First-principles data

crystal, symmetry, method, remark, result
CsGe6Nb24Te24, "P2/m, #10", r2SCAN+rVV10, -, shear modulus of elasticity 17 GPa; Young's modulus E 43 GPa
ordered Cs0.5K0.5C4, "P-3m1, #164", r2SCAN+rVV10, -, ΔEf -0.05 eV per atom
AlLu3O6, "R-3, #148", "PBEsol, at the ground state's structure", -, Ce(III) 5d level depth below EC (est.) 0.34 eV
LaTh2Ru3, P2/c, DFT-r2SCAN, with spin-orbit coupling, energy above the lowest-energy combination of other phases 52 meV per atom
BaSiF6, "R-3m, #166", r2SCAN+rVV10, -, magnetic moment 0.00 μ_B/atom
Sn2RuSc3LaSr, "P4/mmm, #123", DFT-r2SCAN, -, mass per unit volume 5.39 g/cm³; energy above the lowest-energy combination of other phases 1 meV per atom; cohesion energy 4.56 eV per atom; DOS at EF 0.21 per eV per atom
W2O11P2, "P2_1/c, #14", r2SCAN+U, -, calculated direct gap Eg^dir 3.25 eV
Ti4ON3, "Pm-3m, #221", DFT-r2SCAN, -, magnetic moment 0.00 μ_B/atom
TlIn3B4O12, "R-3c, #167", r2SCAN+rVV10, -, volume per atom 10.7 Å^3/atom
Mo6Ti10N15, "Im-3m, #229", DFT-r2SCAN, -, volume per atom 9.8 Å^3/atom
Y4Os2N, Fd-3m, DFT-r2SCAN, -, ΔEf -0.55 eV per atom
Co7Tb2B3, "P6/mmm, #191", DFT-r2SCAN, -, mass per unit volume 9.17 g/cm³; energy above the lowest-energy combination of other phases 38 meV per atom; DOS at EF 0.49 per eV per atom